1. SnGeSi₈ [Imm2], uniaxially strained by +2% along [001]: GFN1-xTB (tight binding) volume 23 Å³ per atom